Simulation summary

Calculations on the removal of one surface atom as Ga(g) on initially bare GaAs(110), after adsorbing 17.7 O per nm² (1.35 nm² cell) with HSE06//r2SCAN+rVV10 (remark: not checked against measurements; a rebuilt layer, which a real surface needn't reach; an upper bound) yield a removal energy (at the easiest site found, with any ligands taken from the surface) of 5.74 eV. With HSE06, we obtain for Zn substituting for Hf near the a-HfO<sub>2</sub>/a-In<sub>3</sub>GaZn<sub>2</sub>O<sub>8</sub> interface (0.1 Å into the amorphous In3GaZn2O8 from interface 1, at a site bonded to 6 O) (remark: one site in one model; a metastable level; this method missed its lab check; includes rebonding) a vertical level above valence band of amorphous In3GaZn2O8 (charge -1 to -2) of 2.73 eV, a relaxation energy after the vertical transition (charge -1 to -2) of 1.68 eV and a mass-weighted displacement ΔQ between the charge states (-1/-2) of 5.8 amu^½ Å. Calculations on an O atom (bonded to 2 In and 2 Ga; 2.81 Å from the defect) at an O vacancy (charge 0; the missing O was bonded to 2 In and 1 Ga; nearest metals Ga at 1.5 Å, In at 1.8 Å, In at 2.3 Å, Ga at 3.4 Å and Ga at 3.4 Å) in a-In-Ga-O (cation ratio In:Ga = 1:2) with LAK on r2SCAN geometries (remark: such values missed their lab check; a learned potential made the glass) yield a quadrupole coupling C_Q of ¹⁷O of 5.15 MHz. With r2SCAN+rVV10, we obtain for a C atom (bonded to H, 2 C and Hf; one of 5 alike) of intact adsorbed HfCp(NMe2)3 on In<sub>2</sub>O<sub>3</sub>(111) (bixbyite, clean surface) (coverage 0.56 per nm²) (remark: at best metastable, as a reacted form is lower) a bond length C-H of 1.08 Å, a shortest bond length C-C of 1.40 Å, a longest bond length C-C of 1.41 Å, a bond length C-Hf of 2.60 Å and a height above the adsorbate-free surface's top heavy atom of 4.4 Å.